* gas-phase ion-pair dissociation e⁻ + AsHBr → AsH⁺ + Br⁻ + e⁻: r2SCAN-D4//ωB97X-D3(BJ) (remark: not checked against measurements) thermochemical onset at 0 K 9.18 eV
* gas-phase dissociative ionization e⁻ + Ti(allyl)Cl3 → TiCl3 + allyl⁺ + 2 e⁻: ωB97M-V//ωB97X-D3(BJ) (remark: not checked against measurements) thermochemical onset at 0 K 9.65 eV